Calculations on WSeO<sub>6</sub> [#99] with DFT (PBEsol) (remark: doubtful: the gap is so narrow that the bands may be inverted) yield an electron effective mass of 0.73 m₀. With PET-OMat-S (machine-learned potential), we obtain for a sheet of SnSeTe a wavenumber of the lowest-lying optical phonon at the Brillouin zone centre (negative if imaginary) of 20.99 cm^-1.